Calculated properties

Task: estimate the PET-OMat-S (machine-learned potential) result for Au substituting for Ag in Ag3Te (Pm-3m) (1 in 24).
Answer: substitution energy 0.09 eV

Q: What does r²SCAN give for LuScB2O6 (R-3)?
A: The mean electronic relative permittivity is 3.438, the long-wavelength refractive index (mean over directions) is 1.854 and the birefringence (extraordinary less ordinary index) is -0.084.